compound; space group; case; theory; result
3C-carborundum; F4̄3m, cubic; Si-site Zn, 3C polytype, charge 0, spin 1, about C3v symmetry, nucleus: C with 4 Si at 1.89 to 1.90 Å, 2.96 Å from the atom with the most spin, mean of 6 alike; HSE; "isotropic ¹³C hyperfine coupling constant 5.66 MHz; ¹³C anisotropic hyperfine parameter b (A∥ = a + 2b) 2.60 MHz; local spin population from Voronoi analysis 0.046 electrons; s-projected spin magnetization within the atom's PAW sphere 0.002 electrons; net p-electron spin within the atom's projector augmented-wave sphere 0.028 electrons"
cubic carbon (C); Fd3̄m, cubic; Ag at a substitutional site, charge -2, spin 1/2, about Cs symmetry, nucleus: C with 3 C at 1.47 to 1.49 Å and 1 Ag at 1.90 Å, 3.05 Å from the atom with the most spin, mean of 2 alike; DD-PBE0 on HSE06 geometries; "isotropic ¹³C hyperfine coupling constant 5.40 MHz; ¹³C anisotropic hyperfine parameter b (A∥ = a + 2b) 8.89 MHz; local spin population from Voronoi analysis 0.067 electrons"